Computed values

* an isolated pair of neutral Sr and Pb atoms, lowest electronic state found, spin-unrestricted: scalar-relativistic r²SCAN number of spin-up minus spin-down electrons with the atoms 0.9 Å apart 0.00, number of spin-up minus spin-down electrons with the atoms 1 Å apart 0.00, number of spin-up minus spin-down electrons with the atoms 1.1 Å apart 0.00, number of spin-up minus spin-down electrons with the atoms 1.2 Å apart 0.00, number of spin-up minus spin-down electrons with the atoms 1.3 Å apart 0.00, number of spin-up minus spin-down electrons with the atoms 1.4 Å apart 0.00
* hydrogen–barium neutral-atom pair in isolation, spin-polarized (unrestricted), lowest state found: scalar-relativistic r²SCAN (remark: spin-contaminated, so the true ground state's may differ) number of spin-up minus spin-down electrons with the atoms 0.1 Å apart 1, number of spin-up minus spin-down electrons with the atoms 0.125 Å apart 1, number of spin-up minus spin-down electrons with the atoms 0.15 Å apart 1, number of spin-up minus spin-down electrons with the atoms 0.4 Å apart 1, number of spin-up minus spin-down electrons with the atoms 0.45 Å apart 1